Simulation summary

| crystal | space group | case | functional | remark | result |
|---|---|---|---|---|---|
| Cd2Hg2ZnSe5 | Cm | +1.5% biaxial strain in the (001) plane, other dimensions held | PBEsol | - | E_strain 4.333 meV per atom; mean in-plane normal stress in the tension-positive convention 1.652 GPa |
| ScSnSbTe4 | R3m | [0001] axis strained uniaxially by +2% | r2SCAN+rVV10 | - | E_strain 1.590 meV per atom; uniaxial tensile stress (negative in compression) 0.784 GPa |
| 3R-MoSSe | R3m | +1.5% biaxial strain in the (0001) plane, other dimensions held | rev-vdW-DF2 | - | E_strain 6.140 meV per atom; mean in-plane normal stress in the tension-positive convention 3.495 GPa |
| NbAs | I41md | (110) plane strained biaxially by +2%, remaining dimensions unchanged | r²SCAN | - | E_strain 17.63 meV per atom; mean in-plane normal stress in the tension-positive convention 7.595 GPa |
| Pb3Sn2SeTe4 | R-3m | +0.8% biaxial strain in the (11-20) plane | PET-OMat-S (machine-learned potential) | - | E_strain 0.970 meV per atom; mean in-plane normal stress in the tension-positive convention 0.557 GPa |
| Mo2Ru3Ni | P-6m2 | applied [11-20]–[1-100] shear of +2.25% | HSE06 | doubtful | E_strain 2.675 meV per atom; shear stress τ 2.676 GPa |
| HfFeIrIn | F-43m | +2.4% biaxial strain parallel to (110) | HSE06 | - | E_strain 22.23 meV per atom; mean in-plane normal stress in the tension-positive convention 8.833 GPa |
| WMoPt4 | P4/mmm | +2.4% uniaxial strain along [001] | LDA | doubtful | E_strain 8.575 meV per atom |
| CaLaPd2As2 | P-3m1 | [11-20] axis strained uniaxially by +1.2% | PET-OMat-S (machine-learned potential) | - | E_strain 0.820 meV per atom; uniaxial tensile stress (negative in compression) 0.981 GPa |
| MgCdZn4Se2Te4 | C222 | applied [100]–[010] shear of +2.4% | SevenNet-0+D3(BJ) (machine-learned potential) | - | E_strain 0.865 meV per atom; shear stress τ 0.404 GPa |
| Y2AlN3 | Immm | +1.6% biaxial strain parallel to (010) | r2SCAN+D3(BJ)-ATM | - | E_strain 7.591 meV per atom; mean in-plane normal stress in the tension-positive convention 5.722 GPa |
| CsAcSe2 | P63/mmc | (11-20) plane strained biaxially by +1.6%, remaining dimensions unchanged | optB86b-vdW | - | E_strain 4.142 meV per atom; mean in-plane normal stress in the tension-positive convention 1.094 GPa |
| InGaS3 | Cmc21 | [100] axis strained uniaxially by -2% | MACE-MPA-0+D3(BJ) (machine-learned potential) | - | E_strain 2.679 meV per atom; uniaxial tensile stress (negative in compression) -1.982 GPa |
| BaSnF6 | R-3m | -1% uniaxial strain along [11-20] | PBEsol | - | E_strain 0.290 meV per atom; uniaxial tensile stress (negative in compression) -0.625 GPa |
| Ga3AlPAs3 | P3m1 | -1% biaxial strain in the (0001) plane | PET-OMat-S+D3(BJ) (machine-learned potential) | - | E_strain 2.356 meV per atom; mean in-plane normal stress in the tension-positive convention -1.731 GPa |
| ordered Mg0.25Cd0.75S | P-43m | -1.6% biaxial strain parallel to (001) | PBEsol | - | E_strain 1.923 meV per atom; mean in-plane normal stress in the tension-positive convention -0.808 GPa |